Computed values

At the LAK ΔSCF on r²SCAN geometries level, an In atom (neighbours O at 2.01, 2.02, 2.10 and 2.24 Å; nearest metal Zn at 3.09 Å; 2.17 Å from the defect) at an O vacancy (charge +2; the missing O was bonded to 2 In and 1 Ga; nearest metals In at 2.2 Å, Ga at 2.3 Å, In at 2.4 Å, In at 3.3 Å and Ga at 3.6 Å) in underdense amorphous InGaZnO4 of density 5.53 g/cm³ (remark: not checked against measurements; a learned potential made the glass; without the cell's charged background, about 0.2 eV higher per unit of positive charge) shows an In 3d chemical shift in binding energy, referenced to the average of all In sites in the defect-free film of 0.83 eV. According to optB88-vdW//PBE0-D3(BJ), the gas-phase reaction Si(CH3)3(OH) → C2H6 + Si(CH3)(OH) (remark: not checked against measurements) has a ΔHr(T = 298 K) of 214.5 kJ/mol. At the r²SCAN+rVV10//rev-vdW-DF2 level, cyclo[CH2CH2CH2CH2CH2CH2]* → cyclo[CH2CH2CH2CH2CH2CH]* + H* on Si-terminated tetragonal WSi2(112) (remark: not checked against measurements) shows a ΔEr (each adsorbed species calculated separately) of -1.01 eV. According to HSE06-D3//r²SCAN+rVV10, hydroxylated monoclinic ZrO2(-111) (4.5 bridging OH per nm²) with adsorbed SOCl2 (coverage 0.75 per nm², reacted: split into SO (on O and Zr), HCl (with H from the surface, on Zr) and Cl (on Zr), 2 S-Cl bonds opened) (remark: not checked against measurements; other products may be lower) has a ΔE_ads, reactive, from the gas phase (exothermic < 0) of -3.39 eV. At the transition-state theory on r²SCAN+rVV10 level, a single Pt_ad on clean NiSi(010) (standard Pnma setting, b shorter than a and c) (remark: this method missed its lab check on barriers; probably depends on the cell's size; the thin slab distorts; the surface is metastable, as it has a lower form) shows a surface-diffusion hop rate per path, lowest-barrier direction, 25 °C of 0.17 s⁻¹, a surface-diffusion hop rate per path, lowest-barrier direction, 100 °C of 78 s⁻¹, a surface-diffusion hop rate per path, lowest-barrier direction, 250 °C of 85000 s⁻¹ and a surface-diffusion hop rate per path, lowest-barrier direction, 400 °C of 4.1e+06 s⁻¹. At the transition-state theory on rev-vdW-DF2//r²SCAN+rVV10 level, the reaction O-H* + Ti(NMe2)4 → O-Ti(NMe2)3* + HNMe2 (Ti(NMe2)4 = tetrakis(dimethylamido)titanium) at a full inhibitor layer of aniline (bound by aniline + OH* → C6H6N* + H2O; 2.7 per nm²) on a-TiO2 slab with 4.1 surface OH per nm² (cell footprint 1.46 nm², gas pressure set to 10 Pa) (remark: not checked against measurements; a surface atom is drawn up, over an unknown barrier; one patch of a glass that a learned potential made; with estimated vibrations) shows a −kB d ln k_des/d(1/T) of the gaseous product at 250 °C of 0.94 eV and a log10 k_des (k_des in s⁻¹) for the gaseous product at 250 °C of 9.1. At the ωB97M-V/SMD//B3LYP-D4 with 12 explicit outer waters level, [GeCl4(H2O)] in water (trigonal bipyramidal, S = 0) (remark: a species often fell apart among outer waters) shows a Σq_IAO(outer H2O) of 0.25 e. According to DFT (LDA), charge-compensated Al/Y co-doped polar orthorhombic Hf0.5Zr0.5O2 (Pca2_1) with Al on 3.12% and Y on 3.12% of cation sites and vacancies on 1.56% of O sites (fully relaxed at zero stress, one Hf15Zr15AlYO63 special quasirandom structure, uniform switching path that exchanges the polar and spacer layers) (remark: not checked against measurements) has a ΔE between final and initial polarization states, E_final − E_initial, with dopants kept on their original sites of 23.5 meV per formula unit and a ferroelectric polarization Ps along c, half of the total reversal 2P_s of 49.6 μC/cm2. According to r²SCAN+rVV10, wurtzite GaN co-doped with Zn (16.7% of cation sites) and Ti (16.7% of cation sites) ((0001) thin film under +2% biaxial strain, one quasirandom Ga32Zn8Ti8N48 supercell) has an effective coordination of Ga atoms of 3.9, a mean interatomic distance from Ga to its bonded neighbors of 1.961 Å, an effective coordination of Zn atoms of 3.9, a mean interatomic distance from Zn to its bonded neighbors of 2.044 Å, an effective coordination of Ti atoms of 3.9 and a mean interatomic distance from Ti to its bonded neighbors of 1.938 Å. At the r²SCAN molecular dynamics level, the recoil ejection of Cu from the surface of initially bare Cu(111), then modified (added H: 13.7 per nm²) (kick along the outward normal to the Cu atom, which has 9 Cu-Cu and 3 Cu-H bonds to the surface and lies 0.79 Å below the highest atom, 0.66 nm² cell at 0 K, one trajectory after a recoil of 5.653 eV) shows a net potential-energy increase ΔEp after 130.55 fs of 4.97 eV and a net potential-energy increase ΔEp after 174.55 fs of 5.15 eV. According to DFT-PBEsol, the band of the bend of OH bonded to three Al (the higher in wavenumber of 2 such; one mode per cell) on a-Al2O3 with 7.2 surface OH sites per nm² (supercell cross-section 1.1 nm²) (remark: not checked against measurements; one small patch, and a learned potential made the glass; rough, from few k-points) has an IIR per cell (in-plane, x + y) of 550 km/mol. According to LAK + Landauer transport, chlorine on the Al sublattice at the Σ3 (112)[1-10] symmetric tilt grain boundary in RuAl with the CsCl structure (segregant areal density 2.29 nm^-2) (remark: the same calculation in r2SCAN missed its lab check on pure metals' clean boundaries; may not be converged) has an increase in resistance-area product over the clean boundary of 0.36 fΩ m², a RA of 1.06 fΩ m², a mean probability of electron backscattering at the interface of 59.1 % and an area-normalised Landauer conductance, G/A of 0.5589 ×10¹⁵ S/m². At the r²SCAN+rVV10//rev-vdW-DF2 level, dissociation of adsorbed SiHI into adsorbed SiI and an adsorbed H atom on Si-terminated IrSi(011) (axes b < a < c) (remark: not checked against measurements; an adsorbate has partly split) shows a ΔEr (each adsorbed species calculated separately) of 0.17 eV. At the r²SCAN+rVV10 on r²SCAN geometries level, an extra Ni atom in amorphous SiO2 (mean over cells' lowest sites) (remark: not checked against measurements; a learned potential made the glass) shows a charge-state transition level (+2/+1) referenced to the VBM of 1.51 eV, a charge-state transition level (+1/0) referenced to the VBM of 3.91 eV and an acceptor ionization energy (0/−1) of 4.61 eV. According to DFT-r2SCAN, Cu impurity at the (11-22) symmetric tilt boundary with [1-100] tilt axis in hexagonal close-packed Ru (Γ = 1/0.95 atoms/nm²) (remark: not checked against measurements; the host has moments that may be an artifact) has a free-surface segregation energy, ΔE_seg^FS, relative to substitutional solute in bulk Ru, for the lowest-energy site on either fracture surface (negative = segregation favored) of -1.21 eV. According to transition-state theory on rev-vdW-DF2//r²SCAN+rVV10, the etch step (*Ge)(*GeH)(*Si)SiH + H2O(g) → (*Ge)(*GeH)SiH(OH) + *SiH (H2O breaking the Si-Si back bond) on dimerized Si0.5Ge0.5(100)-(2×1) with all dimer atoms singly capped by hydrogen (silicon atom with starting bonds of 1.49 Å to hydrogen, 2.36 Å to silicon and 2.40 and 2.45 Å to germanium, losing the 2.36 Å bond, 1.22 nm² simulation cell) (remark: r2SCAN+rVV10 missed its lab check on barriers; one random arrangement of the alloy) has a log10 of the forward rate per vacant site (s⁻¹) from the gas at a reactant partial pressure of 1 Torr and 25 °C of -18.3, a log10 of the forward rate per vacant site (s⁻¹) from the gas at a reactant partial pressure of 1 Torr and 250 °C of -9.5, a log10 of the forward rate per vacant site (s⁻¹) from the gas at a reactant partial pressure of 1 Torr and 600 °C of -4.6, a log base 10 of the per-second reaction rate constant of the adsorbed species at 25 °C of -12.2 and a log base 10 of the per-second reaction rate constant of the adsorbed species at 250 °C of -2.2.